v2-sregTM predicts that YMn₂Sn₂ [I4/mmm, tetragonal] (remark: not the ground state) has a density of states within about 0.2 eV of the Fermi level of 0.789 states/eV per atom, a spin polarisation near the Fermi level of -54.96 % and a largest spin moment on one atom of 3.650 μB.